Q: What does GGA-PBE give for TaVCrC (P-3m1) (remark: doubtful: it includes the strain energy of another functional's geometry)?
A: The heat of formation is -0.06 eV per atom.

Q: What does r²SCAN+rVV10 give for GeInGa3Te7 (P3m1)?
A: The heat of formation is -0.22 eV per atom.

Q: What does r²SCAN give for Ga3AsSb2 (Imm2)?
A: The heat of formation is -0.29 eV per atom.

Task: estimate the PBE+D3(BJ) result for TiMoTe4 (P2_1/m).
Answer: heat of formation -0.46 eV per atom